formula	space group	case	functional	remark	E_b of one added H atom [eV]	ΔV_rel(H_i) [Å3]	change in total magnetic moment of the cell on adding one H atom [μ_B]
DyCu2Si2	I4/mmm	interstitial H	DFT-LDA	4f moments left out	-0.50	2.4	0.00
Mg2 Sc1	P4/nmm	H interstitial	r²SCAN	-	1.09	1.9	-0.53
Al6 Pt1 Si4 Tb2	R-3m	H interstitial	r²SCAN	4f moments left out	-0.63	3.0	0.00
RaAl4	I4/mmm	interstitial H	r²SCAN	-	-0.19	4.9	0.00
Al8 Cu4 Sm1	I4/mmm	H interstitial	BEEF-vdW	4f moments left out	-0.83	3.0	0.00
Ca1 Ni4 Sr1	R-3m	H interstitial	r²SCAN	-	0.56	5.0	-0.29
Mg3 Sc1	Amm2	H interstitial	r²SCAN	-	1.00	2.6	0.53
B4 Sc1 W1	Immm	H interstitial	r²SCAN	-	-1.84	2.6	0.00
Lu2 Ni2 Sc1	R-3	H interstitial	r²SCAN	-	0.94	-1.9	0.00
LuPt2Si2	C2/m	interstitial H	GGA-PBEsol	-	-0.43	2.0	0.00
C1 Ni2 Ta4	Fd-3m	H interstitial	r²SCAN	-	0.13	2.1	0.00
LuNiAl4	Cmcm	interstitial H	r²SCAN	-	-0.33	1.9	0.00
Pd1 Sm1 Tl1	P-62m	H interstitial	r²SCAN	4f moments left out	0.39	3.8	0.00
B1 Pd6 Sr2	Fm-3m	H interstitial	GGA-PBEsol	-	0.21	2.8	0.00
Ca3 Cd1 Ni8	R-3m	H interstitial	r²SCAN	-	0.61	2.4	-0.47
Ga4 Ni3	Ia-3d	H interstitial	r²SCAN	-	-0.85	2.6	0.00
Ge1 Nb1 Sb1	P4/nmm	H interstitial	r²SCAN	-	-1.22	4.4	0.00
Ga3 Zr1	Pm-3m	H interstitial	r²SCAN	-	-1.03	3.9	0.00
Pt2 Si2 Th1	P4/nmm	H interstitial	r²SCAN	-	-0.41	3.1	0.00
Cu2 Er1 Ge2	I4/mmm	H interstitial	r²SCAN	4f moments left out	-0.89	4.4	0.00
Al8 Cu4 Gd1	I4/mmm	H interstitial	r²SCAN	-	-0.71	2.6	14.54
C15 ThMg2	-	H interstitial	r²SCAN	-	0.50	4.1	0.00
ZrNi2Si2	I4/mmm	interstitial H	r²SCAN	-	-0.65	2.3	0.00
N2 Sc1 Zr1	R-3m	H interstitial	r²SCAN	-	-1.46	2.9	0.00
Ge1 Li1 Rh2	Fm-3m	H interstitial	GGA-PBEsol	-	-0.48	3.8	0.00
Y3MgNi2Ag	Pmmn	interstitial H	r²SCAN	-	1.20	1.2	-0.77
Gd5 Ni3	P-1	H interstitial	r²SCAN	-	0.87	-4.3	-0.87
In1 Lu5 Pt2	I4/mcm	H interstitial	r²SCAN	-	1.19	-0.7	-0.62
C1 Gd1 Ru2 Si1	Cmcm	H interstitial	r²SCAN	-	-0.23	2.3	0.00
mertieite-II (Pd8Sb3)	-	H interstitial	r²SCAN	-	-0.39	4.6	0.00
LaPtGe3	I4mm	interstitial H	GGA-PBE	-	-0.82	4.6	0.00
LuY2Pt	Pnma	interstitial H	r²SCAN	-	0.99	3.7	-0.95